Computed values

r²SCAN run on HfTa2C3 (Immm), (010) surface finished: surface energy σ = 1.79 J m-2